crystal; symmetry; functional; result
LaCoAl6; P4/mmm; r²SCAN; "plasma frequency ω_p 4.27 eV; root-mean-square Fermi velocity 5.57 ×10⁵ m/s; ρλ 16.2 ×10⁻¹⁶ Ω m²; smallest intraband plasma frequency 3.58 eV; maximum plasma frequency 4.58 eV; figure of merit ρλ along the optimal transport axis 14.3 ×10⁻¹⁶ Ω m²"
MgV4Ir5; P4/mmm; r²SCAN; "rigidity modulus 123 GPa; elastic modulus 313 GPa; Poisson ratio 0.28; crystallographic density D_x 14.1 g/cm^3; bulk modulus 233 GPa; A_U 0.55"
Al3PdIr2Zr2Hf; Amm2; r²SCAN; "nearest-neighbour Pd–Al distance 2.55 Å; nearest-neighbour Ir–Al distance 2.69 Å; nearest-neighbour Hf–Ir distance 2.77 Å; nearest-neighbour Zr–Ir distance 2.79 Å"
ZrTi3Zn4; P4/mmm; r²SCAN; density of states at the Fermi level 0.22 per eV per atom
Cu4MgCa2; I4/mcm; r²SCAN; "magnitude of e²qQ/h at the Mg site 9.95 MHz; highest pure quadrupole resonance frequency of magnesium 2.99 MHz; Cu-site V_zz 3.28 ×10²¹ V/m²; (V_xx − V_yy)/V_zz at the Cu site 0.67; magnitude of e²qQ/h at the Cu site 17.4 MHz; highest pure quadrupole resonance frequency of copper 9.36 MHz"
PtTi2HfN; P4/mmm; r²SCAN; "magnitude of e²qQ/h at the Ti site 51.0 MHz; highest pure quadrupole resonance frequency of titanium 10.9 MHz; N-site V_zz 0.25 ×10²¹ V/m²; (V_xx − V_yy)/V_zz at the N site 0.00; magnitude of e²qQ/h at the N site 0.126 MHz; highest pure quadrupole resonance frequency of nitrogen 0.094 MHz"
Bi4PtIr; P2/m; r2SCAN+rVV10; "avg. Bader vol. (Ir) 23.2 Å^3; avg. Bader vol. (Pt) 23.7 Å^3; avg. Bader vol. (Bi) 27.1 Å^3"
Sc4Y2Te9; P-3c1; r2SCAN with spin–orbit coupling; "hole-band spin splitting 0.00 meV; spin-splitting parameter α of the valence band 0.00 eV Å; SOC-induced conduction-band spin splitting 0.00 meV; spin-splitting parameter α of the conduction band 0.00 eV Å"